Simulation summary

La2Pt3As (Fmmm), Zn substituting for As, 1 in 6 / r2SCAN meta-GGA / substitution energy E_sub 1.61 eV
tetragonal TiCuSb(0 0 1) surface (No. 139), 6.7-Å-thick slab / PBEsol+DMFT / largest long-lived d-shell local moment in the paramagnetic state 0.441 μB / highest instantaneous on-site magnetic moment of the d electrons 1.710 μB / effective mass enhancement 1.396
monoclinic K2OsBr6(0 0 1) surface (No. 12), 17.8-Å-thick slab / r2SCAN meta-GGA / IP 5.25 eV
Mg4Zn4S5Te3 (P3m1), As substituting for Te (site 3 of 3), 1 in 9 / BEEF-vdW (remark: doubtful: it includes the strain energy of another functional's geometry) / substitution energy E_sub 1.05 eV
Ga7AlSe5S3 (P3m1), neutral S vacancy (site 2 of 3), 48-atom cell / HSE06+D3(BJ) / computed max. energy gap near E_F 0.938 eV / computed energy gap between occupied and unoccupied states 0.938 eV
monoclinic Pd3NiSi4 (No. 6), Ni_Pd (q = 0) center (site 3 of 3), cell size N_atoms = 32 / DFT (PBEsol) / density of states N(E) averaged over approximately E_F ± 0.4 eV 0.299 states/eV per atom
cubic YScZnIn (No. 216) / DFT (PBEsol) / lowest optical-branch frequency at the BZ center (negative for an imaginary mode) 116.9 cm⁻¹
triclinic Rb5SrK2Zn4Ge4 (No. 1), pair in the close arrangement / r2SCAN meta-GGA (remark: doubtful: the reference from which the result counts may be unsound) / pair interaction energy (negative = attractive) -0.244 eV
hexagonal Hf3Cu4Si2 (No. 189) / rSCAN (remark: doubtful: it includes the strain energy of another functional's geometry) / ΔH_f -0.53 eV atom⁻¹
rhombohedral CaTiSb2 (No. 166), Nb_Ti center, on 1 of 7 sublattice sites / r2SCAN meta-GGA / substitution energy E_sub 1.12 eV
tetragonal RbCuO (No. 139) / HSE06 hybrid DFT / computed max. energy gap near E_F 2.771 eV / computed energy gap between occupied and unoccupied states 2.771 eV
tetragonal MgSc2Au2(1 0 0) surface (No. 127), 7.6-Å-thick slab / BLYP / density of states N(E) averaged over approximately E_F ± 0.2 eV 0.906 states/eV per atom